Relaxed structures from a DFT study of interstitial H near the interface of amorphous Al2O3 on monolayer MoS2

They can include metastable forms and reference structures, such as a clean host or a free molecule. Learned potentials proposed many of the starting structures, and made any amorphous part.

A periodic cell (Al60H9Mo16O94S32, charge +1), relaxed in r2SCAN+rVV10:
211
Lattice="12.6898 0 0 0 10.9897 0 0 0 19.6064" pbc="T T T"
S 3.534 1.742 1.5
S 6.696 1.741 1.495
S 9.866 1.739 1.498
S 1.931 4.487 1.514
S 5.111 4.489 1.5
S 8.278 4.489 1.49
S 11.46 4.489 1.488
S 0.356 7.237 1.482
S 3.536 7.229 1.507
S 6.692 7.233 1.506
S 9.857 7.242 1.491
S 1.963 9.974 1.517
S 5.116 9.978 1.506
S 8.277 9.978 1.499
S 11.429 9.98 1.509
S 0.326 1.75 1.567
Mo 9.87 3.583 3.049
Mo 11.454 6.324 3.036
Mo 0.338 9.063 3.045
Mo 1.947 0.831 3.059
Mo 5.115 0.825 3.059
Mo 8.278 0.822 3.052
Mo 11.442 0.815 3.071
Mo 0.343 3.591 3.084
Mo 3.528 3.572 3.062
Mo 6.698 3.572 3.057
Mo 1.937 6.323 3.055
Mo 5.116 6.309 3.071
Mo 8.281 6.316 3.053
Mo 3.541 9.058 3.067
Mo 6.701 9.065 3.066
Mo 9.861 9.068 3.065
S 0.349 1.743 4.627
S 3.533 1.737 4.61
S 6.699 1.741 4.618
S 9.862 1.752 4.602
S 1.942 4.5 4.624
S 5.116 4.475 4.624
S 8.286 4.486 4.615
S 11.441 4.521 4.603
S 0.343 7.235 4.605
S 3.522 7.227 4.625
S 6.704 7.23 4.624
S 9.873 7.232 4.606
S 1.928 9.968 4.578
S 5.118 9.987 4.625
S 8.282 9.986 4.625
S 11.453 9.975 4.622
H 1.998 10.703 6.56
H 8.403 6.918 6.766
H 8.876 1.547 6.947
H 3.171 7.578 7.05
H 3.237 2.337 7.311
O 11.428 3.422 7.257
O 2.274 2.667 7.36
O 2.26 10.942 7.465
O 11.572 6.418 7.723
O 8.57 6.883 7.719
O 10.703 9.048 7.693
O 12.353 0.619 7.81
O 9.375 1.489 7.765
O 4.756 2.062 7.773
O 0.871 8.786 7.895
Al 11.123 1.931 8.022
O 6.714 4.578 8.015
O 3.958 4.834 8.023
O 1.101 5.384 8.048
O 3.137 7.668 8.022
Al 1.306 1.378 8.238
Al 12.048 4.71 8.192
Al 10.233 7.496 8.236
Al 12.106 9.853 8.247
Al 0.477 7.077 8.276
Al 5.337 3.606 8.395
Al 2.306 4.141 8.395
O 4.611 9.941 8.419
Al 2.613 9.464 8.465
O 5.779 7.174 8.591
Al 5.239 0.654 8.693
Al 7.235 6.062 8.653
Al 4.193 6.393 8.765
O 6.892 1.115 9.14
O 0.519 2.804 9.214
Al 8.641 1.427 9.431
Al 5.618 8.777 9.358
O 2.288 1.104 9.694
O 10.713 1.927 9.77
O 11.586 4.707 9.907
O 10.13 7.184 9.94
O 0.198 7.274 10.003
O 12.116 9.942 10.035
O 2.741 3.828 10.07
O 5.329 3.443 10.196
O 2.226 9.611 10.206
O 9.368 10.975 10.189
O 6.947 9.371 10.274
O 7.651 6.181 10.362
O 4.874 0.609 10.482
O 3.752 6.21 10.463
Al 1.723 2.525 10.62
O 8.062 2.573 10.677
Al 11.826 3.052 10.701
Al 11.118 0.249 10.799
Al 11.532 6.286 10.783
O 4.696 8.594 10.844
Al 3.164 0.188 10.943
Al 6.254 1.948 10.884
Al 0.598 8.798 10.917
Al 4.066 4.485 11.112
Al 8.265 10.087 11.178
O 12.525 1.213 11.372
Al 8.98 7.135 11.379
Al 3.471 7.599 11.614
O 0.606 3.328 11.815
Al 6.881 5.616 11.836
Al 5.657 9.951 11.765
O 9.223 8.818 11.911
O 7.062 0.193 12.023
O 2.6 1.683 12.1
Al 8.869 3.127 12.112
O 10.616 3.429 12.081
O 10.247 6.139 12.117
O 1.795 7.915 12.093
O 5.338 5.011 12.322
O 12.596 5.713 12.274
O 12.106 8.437 12.349
O 3.923 10.355 12.39
O 10.621 10.826 12.527
O 5.864 2.305 12.646
O 2.939 4.375 12.602
O 7.726 4.312 12.717
O 7.782 6.801 12.791
Al 0.734 1.624 12.868
Al 1.067 4.467 13.108
Al 10.982 4.878 13.119
Al 0.517 7.168 13.147
Al 10.626 9.129 13.119
O 8.813 1.802 13.241
O 6.232 9.026 13.194
O 4.061 7.158 13.258
Al 3.243 2.718 13.629
O 1.391 0.048 13.689
Al 10.33 1.077 13.719
Al 7.082 1.255 13.653
Al 6.082 3.826 13.758
Al 3.135 10.805 13.841
Al 3.498 5.597 13.976
O 12.02 1.569 14.097
O 1.508 2.872 14.131
Al 8.151 5.712 14.142
O 1.651 5.891 14.124
Al 4.95 8.374 14.181
O 12.233 4.365 14.337
O 9.667 4.76 14.338
O 4.325 3.909 14.541
O 9.498 8.625 14.529
O 3.76 1.263 14.621
O 12.188 7.161 14.685
O 6.589 5.258 14.824
Al 7.528 9.143 14.79
O 6.983 10.899 14.829
O 6.869 2.611 14.857
O 3.663 9.475 14.899
O 11.726 9.754 14.872
Al 0.265 10.978 15.043
O 9.816 0.45 15.239
Al 12.609 2.842 15.403
O 6.067 8.252 15.518
Al 0.068 5.654 15.699
O 3.792 6.013 15.717
O 8.486 6.547 15.767
Al 10.114 7.165 15.837
Al 12.584 8.385 15.986
Al 9.913 4.364 16.079
Al 10.068 9.827 16.062
O 0.546 1.293 16.238
O 1.176 9.645 16.162
O 10.829 2.842 16.262
Al 4.125 1.412 16.37
Al 4.317 4.42 16.419
O 11.023 5.702 16.417
O 0.683 4.128 16.52
Al 2.912 9.529 16.49
O 8.289 9.627 16.465
Al 7.012 2.756 16.623
Al 7.081 5.498 16.616
Al 7.105 0.023 16.677
Al 9.871 1.421 16.707
O 1.025 6.992 16.662
O 3.341 2.929 16.772
O 8.335 4.128 16.818
O 10.959 8.381 16.795
O 5.76 1.301 16.903
Al 2.735 6.646 17.011
O 5.882 4.094 17.062
O 3.053 0.182 17.188
O 8.181 1.449 17.169
Al 5.612 8.09 17.211
O 3.678 8.171 17.334
O 10.606 0.023 17.505
Al 2.002 3.748 17.585
Al 1.402 0.759 17.657
O 6.335 6.651 17.707
O 5.997 9.792 17.724
O 2.959 5.161 17.912
H 11.387 10.889 18.078
H 5.434 10.25 18.359
O 1.545 2.33 18.564
O 0.384 10.817 18.692
H 0.535 9.899 18.922
H 0.974 2.334 19.356

A periodic cell (Al60H9Mo16O94S32, net moment 1 μB), relaxed in r2SCAN+rVV10:
211
Lattice="12.6898 0 0 0 10.9897 0 0 0 19.6064" pbc="T T T"
S 3.594 1.703 1.507
S 6.762 1.704 1.509
S 9.925 1.705 1.525
S 1.991 4.449 1.523
S 5.176 4.447 1.508
S 8.343 4.452 1.511
S 11.516 4.455 1.511
S 0.414 7.2 1.502
S 3.603 7.184 1.502
S 6.762 7.194 1.519
S 9.919 7.207 1.514
S 2.018 9.94 1.536
S 5.186 9.939 1.511
S 8.342 9.943 1.52
S 11.479 9.947 1.541
S 0.378 1.714 1.593
Mo 2.009 0.804 3.072
Mo 5.176 0.786 3.061
Mo 8.336 0.788 3.072
Mo 11.492 0.783 3.1
Mo 3.588 3.532 3.066
Mo 6.758 3.533 3.067
Mo 9.927 3.546 3.07
Mo 0.405 3.56 3.097
Mo 2.01 6.285 3.059
Mo 5.178 6.269 3.07
Mo 8.344 6.278 3.069
Mo 11.511 6.29 3.055
Mo 0.391 9.022 3.061
Mo 3.615 9.004 3.062
Mo 6.764 9.026 3.075
Mo 9.914 9.027 3.089
S 0.411 1.71 4.639
S 3.601 1.7 4.61
S 6.753 1.704 4.625
S 9.911 1.719 4.63
S 5.173 4.44 4.625
S 8.341 4.448 4.628
S 2.012 4.466 4.627
S 11.505 4.485 4.612
S 0.419 7.189 4.609
S 3.595 7.186 4.624
S 6.76 7.191 4.629
S 9.929 7.192 4.626
S 2.006 9.93 4.575
S 5.178 9.946 4.623
S 8.335 9.949 4.64
S 11.509 9.937 4.639
H 0.443 8.775 6.614
H 2.159 10.501 6.565
H 8.314 6.881 6.766
H 9.172 1.893 7.077
H 3.234 2.264 7.267
O 2.26 2.543 7.321
O 11.342 3.515 7.337
O 2.272 10.725 7.51
O 0.452 8.785 7.585
O 11.601 6.57 7.707
O 8.485 6.829 7.72
O 10.38 9.146 7.707
O 12.343 0.6 7.82
O 4.739 1.994 7.781
O 9.544 1.609 7.92
O 6.622 4.514 8.018
O 1.048 5.315 8.042
O 3.81 4.763 8.082
Al 11.961 4.888 8.109
Al 1.365 1.219 8.195
Al 11.344 2.056 8.228
Al 10.159 7.521 8.199
Al 11.811 9.908 8.222
Al 0.731 7.085 8.281
O 2.674 7.627 8.284
Al 5.218 3.582 8.39
Al 2.153 3.984 8.432
O 4.674 9.849 8.456
Al 7.104 6.02 8.622
O 5.595 7.096 8.576
Al 2.878 9.403 8.578
Al 5.245 0.606 8.704
Al 3.911 6.4 8.726
O 6.889 1.053 9.141
O 0.503 2.711 9.117
Al 8.596 1.402 9.421
Al 5.654 8.659 9.409
O 2.375 1.074 9.648
O 11.582 4.863 9.863
O 10.088 7.231 9.918
O 10.926 1.944 9.996
O 0.248 7.362 9.96
O 12.056 9.9 9.974
O 2.588 3.73 10.127
O 9.417 0.046 10.206
O 5.236 3.371 10.191
O 2.228 9.637 10.224
O 7.575 6.193 10.327
O 6.985 9.308 10.279
O 4.891 0.539 10.499
O 3.671 6.155 10.486
Al 1.571 2.344 10.62
O 8.038 2.576 10.654
Al 11.72 3.346 10.742
Al 11.262 0.283 10.843
Al 11.537 6.451 10.772
Al 6.221 1.936 10.878
O 4.703 8.551 10.879
Al 0.621 8.864 10.911
Al 3.159 0.195 10.985
Al 3.963 4.428 11.086
Al 8.294 10.108 11.144
O 0.233 0.863 11.384
Al 8.932 7.169 11.355
Al 3.455 7.55 11.619
O 0.47 3.224 11.821
Al 6.818 5.611 11.807
Al 5.66 9.938 11.779
O 9.216 8.844 11.916
O 7.077 0.17 12.018
O 2.623 1.669 12.129
Al 8.821 3.139 12.101
O 10.528 3.585 12.066
O 10.257 6.268 12.131
O 1.795 7.939 12.112
O 12.592 5.71 12.236
O 5.286 4.964 12.289
O 12.093 8.417 12.303
O 3.93 10.341 12.415
O 10.682 10.837 12.521
O 5.873 2.281 12.639
O 2.877 4.349 12.608
O 7.685 4.322 12.702
O 7.734 6.803 12.752
Al 0.776 1.529 12.919
Al 1.021 4.425 13.084
Al 10.944 4.984 13.131
Al 0.523 7.16 13.134
Al 10.625 9.121 13.108
O 8.827 1.806 13.221
O 6.218 9.013 13.217
O 4.047 7.13 13.27
Al 7.085 1.249 13.648
Al 3.223 2.706 13.633
Al 10.326 1.056 13.726
Al 6.052 3.82 13.742
O 1.433 0.026 13.792
Al 3.17 10.794 13.879
Al 3.459 5.572 13.975
O 12.007 1.563 14.071
O 1.48 2.849 14.128
Al 8.096 5.742 14.128
O 1.613 5.862 14.115
Al 4.932 8.349 14.196
O 12.194 4.362 14.31
O 9.626 4.821 14.329
O 4.298 3.902 14.534
O 9.48 8.614 14.518
O 3.777 1.269 14.633
O 12.177 7.151 14.659
O 6.868 2.615 14.841
O 6.545 5.264 14.804
Al 7.5 9.141 14.79
O 6.967 10.902 14.828
O 3.674 9.463 14.934
O 11.705 9.737 14.865
Al 0.277 10.917 15.099
O 9.787 0.433 15.23
Al 12.58 2.821 15.384
O 6.048 8.248 15.535
Al 0.05 5.637 15.675
O 3.753 6.006 15.712
O 8.424 6.569 15.761
Al 10.063 7.156 15.832
Al 12.559 8.346 15.998
Al 9.883 4.359 16.056
O 1.163 9.585 16.139
Al 10.049 9.811 16.054
O 10.792 2.832 16.224
O 0.5 1.274 16.254
Al 4.105 1.41 16.387
Al 4.277 4.42 16.432
O 10.992 5.696 16.392
O 0.654 4.107 16.5
Al 2.887 9.522 16.514
O 8.269 9.623 16.457
Al 6.992 2.752 16.611
Al 7.04 5.495 16.604
Al 7.083 0.018 16.68
Al 9.854 1.403 16.702
O 0.991 6.954 16.658
O 3.304 2.923 16.77
O 8.306 4.132 16.794
O 10.926 8.359 16.783
O 5.746 1.302 16.9
O 5.853 4.083 17.04
Al 2.705 6.64 17.014
O 3.012 0.186 17.183
O 8.165 1.446 17.158
Al 5.58 8.082 17.225
O 3.648 8.157 17.345
O 10.599 0.002 17.48
Al 1.966 3.747 17.588
Al 1.374 0.782 17.685
O 6.285 6.629 17.701
O 5.971 9.784 17.725
O 2.942 5.148 17.897
H 11.358 10.833 18.076
H 5.514 10.196 18.469
O 1.516 2.346 18.579
O 0.349 10.743 18.595
H 0.623 10.178 19.319
H 0.99 2.338 19.409

A periodic cell (Al60H9Mo16O94S32, net moment 1 μB), relaxed in r2SCAN+rVV10:
211
Lattice="12.6898 0 0 0 10.9897 0 0 0 19.6064" pbc="T T T"
S 3.616 1.545 1.475
S 6.764 1.524 1.504
S 9.933 1.522 1.508
S 0.374 1.558 1.549
S 2 4.284 1.516
S 5.183 4.28 1.49
S 8.346 4.278 1.491
S 11.522 4.282 1.482
S 0.421 7.038 1.488
S 3.605 7.03 1.502
S 6.765 7.029 1.505
S 9.923 7.04 1.494
S 5.176 9.764 1.523
S 8.346 9.771 1.511
S 11.504 9.77 1.531
S 2.02 9.763 1.559
Mo 2.014 0.666 3.004
Mo 9.936 3.37 3.049
Mo 2.01 6.112 3.049
Mo 11.515 6.112 3.034
Mo 5.178 0.613 3.067
Mo 8.345 0.613 3.065
Mo 11.511 0.607 3.085
Mo 0.408 3.388 3.079
Mo 3.6 3.367 3.053
Mo 6.764 3.361 3.056
Mo 5.187 6.097 3.059
Mo 8.349 6.107 3.054
Mo 0.402 8.838 3.083
Mo 3.609 8.828 3.097
Mo 6.769 8.854 3.073
Mo 9.929 8.858 3.077
S 0.429 1.535 4.619
S 3.587 1.528 4.6
S 6.762 1.535 4.623
S 9.928 1.545 4.617
S 2.013 4.294 4.617
S 5.182 4.266 4.619
S 8.352 4.275 4.614
S 11.507 4.307 4.596
S 0.404 6.993 4.607
S 3.608 6.985 4.625
S 6.77 7.016 4.623
S 9.937 7.018 4.612
S 5.192 9.778 4.637
S 8.347 9.776 4.635
S 11.511 9.77 4.639
S 1.997 9.607 4.742
H 1.953 8.601 5.706
H 2.044 10.788 6.543
H 8.352 6.99 6.768
H 9.038 2.046 7.072
H 3.211 2.379 7.304
O 11.371 3.572 7.339
O 2.24 2.687 7.354
O 2.295 10.972 7.46
O 11.653 6.641 7.696
O 8.524 6.938 7.72
O 10.548 9.202 7.656
O 12.346 0.697 7.831
O 4.715 2.091 7.773
O 0.758 8.951 7.845
O 9.448 1.697 7.869
O 6.644 4.611 8.009
O 3.855 4.843 8.102
Al 12.004 4.95 8.122
O 1.074 5.398 8.056
Al 1.335 1.372 8.231
Al 11.243 2.084 8.174
Al 10.23 7.608 8.194
Al 11.998 9.929 8.216
Al 0.771 7.198 8.301
O 2.735 7.632 8.301
Al 5.25 3.658 8.399
O 4.545 9.941 8.438
Al 2.2 4.11 8.469
Al 2.533 9.438 8.472
Al 7.126 6.125 8.613
O 5.62 7.189 8.587
Al 5.155 0.665 8.693
Al 3.961 6.469 8.764
O 6.825 1.126 9.122
O 0.495 2.819 9.21
Al 8.541 1.453 9.401
Al 5.534 8.78 9.379
O 2.357 1.158 9.668
O 10.873 1.985 9.938
O 11.576 4.896 9.858
O 10.11 7.287 9.903
O 0.25 7.371 10.006
O 12.024 9.955 10.002
O 9.366 0.092 10.168
O 5.256 3.444 10.197
O 2.627 3.817 10.158
O 6.899 9.398 10.249
O 2.168 9.706 10.236
O 7.605 6.246 10.318
O 4.859 0.601 10.505
O 3.703 6.216 10.523
O 8.02 2.624 10.641
Al 1.616 2.44 10.654
Al 11.78 3.339 10.677
Al 11.22 0.34 10.814
Al 11.537 6.469 10.759
Al 6.201 1.978 10.865
O 4.66 8.617 10.901
Al 0.585 8.91 10.911
Al 3.13 0.203 10.959
Al 3.996 4.504 11.113
Al 8.241 10.155 11.098
Al 8.94 7.205 11.324
O 0.16 0.967 11.393
Al 3.43 7.606 11.646
O 0.493 3.298 11.84
Al 6.842 5.665 11.79
Al 5.637 9.999 11.76
O 9.177 8.891 11.86
O 7.061 0.231 12.004
O 10.56 3.592 12.031
O 2.616 1.725 12.144
Al 8.844 3.179 12.067
O 10.245 6.288 12.107
O 1.772 7.992 12.146
O 5.321 5.02 12.294
O 12.578 5.761 12.255
O 12.061 8.477 12.319
O 3.917 10.404 12.429
O 10.643 10.892 12.505
O 5.871 2.336 12.633
O 2.877 4.438 12.645
O 7.713 4.371 12.689
O 7.745 6.853 12.746
Al 0.757 1.594 12.916
Al 10.565 9.177 13.043
Al 1.008 4.488 13.099
Al 10.952 4.998 13.099
Al 0.471 7.228 13.14
O 8.827 1.862 13.21
O 6.217 9.075 13.198
O 4.02 7.18 13.327
Al 7.089 1.301 13.629
Al 3.215 2.759 13.623
Al 10.325 1.111 13.718
Al 6.091 3.873 13.698
O 1.422 0.087 13.795
Al 3.159 10.873 13.885
Al 3.392 5.647 14.028
O 12.009 1.606 14.09
O 1.484 2.911 14.142
Al 8.117 5.788 14.113
O 1.564 5.935 14.153
Al 4.926 8.44 14.18
O 12.189 4.403 14.313
O 9.647 4.86 14.319
O 4.342 3.94 14.495
O 9.472 8.706 14.479
O 3.752 1.346 14.669
O 12.102 7.206 14.672
O 6.883 2.672 14.832
O 6.564 5.31 14.814
Al 7.504 9.194 14.769
O 6.961 10.958 14.813
O 3.674 9.543 14.942
O 11.717 9.805 14.909
Al 0.267 0.012 15.104
O 9.787 0.49 15.226
Al 12.603 2.885 15.393
O 6.043 8.291 15.514
Al 0.069 5.698 15.672
O 8.474 6.629 15.727
O 3.653 5.924 15.826
Al 10.14 7.184 15.771
Al 9.924 4.402 16.044
Al 12.551 8.431 15.998
Al 10.044 9.855 16.034
O 10.817 2.874 16.237
O 1.161 9.68 16.199
O 0.514 1.343 16.267
Al 4.432 4.387 16.265
Al 4.098 1.489 16.421
O 11.022 5.728 16.41
O 8.261 9.677 16.444
O 0.69 4.169 16.486
Al 2.895 9.575 16.519
Al 7.039 2.809 16.599
Al 7.109 5.567 16.603
O 0.978 7.057 16.63
Al 7.084 0.075 16.658
Al 9.869 1.452 16.696
O 3.368 3.063 16.831
O 8.352 4.189 16.79
O 10.91 8.406 16.779
O 5.752 1.372 16.895
O 5.923 4.145 17.061
Al 2.65 6.669 17.128
O 3.028 0.248 17.212
O 8.178 1.496 17.156
Al 5.588 8.132 17.206
O 3.654 8.194 17.338
O 10.594 0.05 17.487
Al 1.98 3.869 17.631
Al 1.373 0.823 17.688
O 6.34 6.704 17.693
O 5.962 9.844 17.702
H 11.356 10.89 18.077
O 2.636 5.337 18.218
H 5.44 10.287 18.381
O 1.528 2.401 18.561
O 0.373 10.837 18.694
H 0.615 9.988 19.065
H 1.007 2.404 19.386

A periodic cell (Al60H9Mo16O94S32, net moment 1 μB), relaxed in r2SCAN+rVV10:
211
Lattice="12.6898 0 0 0 10.9897 0 0 0 19.6064" pbc="T T T"
S 9.977 1.646 1.524
S 3.638 1.667 1.518
S 6.816 1.658 1.512
S 8.391 4.4 1.526
S 11.571 4.399 1.524
S 0.483 7.125 1.537
S 9.969 7.143 1.532
S 2.038 9.896 1.497
S 5.258 9.906 1.487
S 8.393 9.877 1.526
S 11.534 9.877 1.54
S 0.427 1.666 1.587
S 2.042 4.412 1.576
S 5.217 4.412 1.554
S 3.647 7.12 1.598
S 6.788 7.122 1.562
Mo 3.656 9.02 2.994
Mo 2.048 0.74 3.066
Mo 5.23 0.739 3.064
Mo 8.389 0.726 3.076
Mo 11.55 0.719 3.095
Mo 0.448 3.489 3.12
Mo 3.636 3.475 3.107
Mo 6.815 3.471 3.088
Mo 9.981 3.486 3.081
Mo 2.041 6.222 3.15
Mo 8.394 6.219 3.098
Mo 11.566 6.229 3.08
Mo 0.446 8.96 3.074
Mo 6.815 8.969 3.092
Mo 9.971 8.973 3.099
Mo 5.232 6.204 3.162
S 3.639 1.625 4.627
S 6.809 1.635 4.639
S 9.97 1.651 4.633
S 11.548 4.42 4.636
S 9.984 7.141 4.646
S 2.05 9.867 4.573
S 5.223 9.896 4.62
S 0.456 1.633 4.651
S 5.248 4.333 4.675
S 2.029 4.362 4.678
S 8.402 4.383 4.653
S 6.831 7.149 4.673
S 0.438 7.152 4.66
S 8.392 9.895 4.653
S 11.565 9.881 4.65
S 3.637 6.794 4.985
H 3.681 8.133 5.196
H 1.961 10.647 6.565
H 8.311 7.004 6.769
H 9.044 2.051 7.081
H 3.21 2.336 7.303
O 2.237 2.643 7.344
O 11.36 3.532 7.327
O 2.275 10.915 7.443
O 10.536 9.164 7.643
O 11.639 6.601 7.683
O 8.506 6.909 7.713
O 12.337 0.657 7.82
O 4.707 2.049 7.766
O 0.744 8.912 7.845
O 9.445 1.667 7.866
O 6.633 4.569 8.003
O 1.062 5.357 8.044
O 3.842 4.796 8.103
Al 11.992 4.912 8.11
Al 1.333 1.322 8.213
Al 11.246 2.049 8.174
Al 10.217 7.571 8.181
Al 11.986 9.889 8.206
Al 0.76 7.16 8.284
O 2.725 7.588 8.291
Al 5.238 3.616 8.396
O 4.54 9.9 8.424
Al 2.183 4.064 8.465
Al 2.512 9.391 8.461
Al 7.114 6.086 8.605
O 5.606 7.147 8.576
Al 5.147 0.622 8.684
Al 3.947 6.425 8.758
O 6.816 1.088 9.115
O 0.487 2.778 9.19
Al 8.531 1.418 9.391
Al 5.523 8.739 9.368
O 2.352 1.116 9.654
O 11.563 4.859 9.845
O 10.873 1.948 9.937
O 10.098 7.249 9.89
O 0.239 7.331 9.993
O 12.011 9.917 9.993
O 9.357 0.059 10.157
O 5.243 3.4 10.191
O 2.61 3.774 10.153
O 6.89 9.36 10.237
O 2.16 9.663 10.228
O 7.593 6.208 10.308
O 4.85 0.555 10.497
O 3.689 6.177 10.517
Al 1.599 2.393 10.642
O 8.01 2.59 10.631
Al 11.766 3.309 10.674
Al 11.526 6.434 10.747
Al 11.216 0.304 10.806
Al 3.118 0.16 10.948
Al 6.192 1.937 10.859
O 4.651 8.579 10.891
Al 0.574 8.87 10.898
Al 3.981 4.465 11.104
Al 8.23 10.121 11.083
Al 8.928 7.17 11.312
O 0.163 0.925 11.382
Al 3.418 7.571 11.636
Al 5.625 9.964 11.748
O 0.48 3.259 11.83
Al 6.83 5.631 11.781
O 9.165 8.857 11.846
O 7.051 0.197 11.99
O 10.547 3.562 12.024
O 2.607 1.687 12.136
Al 8.832 3.145 12.058
O 10.233 6.256 12.096
O 1.759 7.955 12.135
O 12.565 5.725 12.243
O 5.309 4.984 12.283
O 12.048 8.441 12.308
O 3.903 10.363 12.421
O 10.637 10.857 12.495
O 5.862 2.3 12.625
O 2.865 4.404 12.636
O 7.701 4.337 12.68
O 7.733 6.819 12.735
Al 0.749 1.557 12.909
Al 10.551 9.14 13.026
Al 0.996 4.453 13.087
Al 10.94 4.968 13.09
Al 0.459 7.193 13.13
O 8.817 1.827 13.198
O 6.206 9.043 13.188
O 4.008 7.149 13.318
Al 7.079 1.268 13.619
Al 3.204 2.726 13.613
Al 10.316 1.077 13.707
Al 6.081 3.839 13.688
O 1.413 0.054 13.793
Al 3.15 10.842 13.877
Al 3.38 5.616 14.017
O 11.999 1.575 14.08
O 1.474 2.878 14.131
Al 8.106 5.757 14.103
O 1.552 5.902 14.142
Al 4.914 8.411 14.17
O 12.178 4.372 14.302
O 9.635 4.83 14.31
O 4.333 3.908 14.482
O 9.465 8.674 14.466
O 3.742 1.315 14.659
O 12.091 7.177 14.662
O 6.876 2.641 14.822
O 6.553 5.277 14.806
Al 7.494 9.162 14.758
O 6.95 10.925 14.803
O 3.663 9.514 14.938
O 11.71 9.777 14.91
Al 0.261 10.972 15.105
O 9.775 0.458 15.215
Al 12.593 2.857 15.381
O 6.032 8.26 15.503
Al 0.06 5.669 15.661
O 8.464 6.6 15.716
O 3.643 5.894 15.815
Al 10.131 7.154 15.759
Al 9.915 4.372 16.034
Al 12.542 8.402 15.991
Al 10.037 9.825 16.026
O 10.807 2.844 16.226
Al 4.428 4.359 16.25
O 1.151 9.653 16.203
O 0.508 1.321 16.258
Al 4.089 1.461 16.411
O 11.013 5.698 16.398
O 8.252 9.646 16.431
O 0.681 4.142 16.474
Al 2.885 9.551 16.517
Al 7.074 0.044 16.646
Al 7.03 2.779 16.589
Al 7.101 5.538 16.595
O 0.969 7.029 16.617
Al 9.858 1.421 16.683
O 3.361 3.038 16.816
O 8.344 4.159 16.781
O 10.899 8.374 16.771
O 5.744 1.343 16.885
O 8.168 1.465 17.145
O 5.915 4.115 17.052
Al 2.642 6.643 17.117
O 3.017 0.226 17.208
Al 5.579 8.101 17.195
O 3.645 8.166 17.331
O 10.58 0.022 17.479
Al 1.975 3.849 17.615
Al 1.367 0.814 17.683
O 6.332 6.674 17.684
O 5.953 9.813 17.689
H 11.355 10.876 18.058
O 2.625 5.315 18.21
H 5.453 10.248 18.389
O 1.535 2.389 18.558
O 0.336 10.856 18.683
H 0.573 10.022 19.088
H 1.019 2.392 19.387
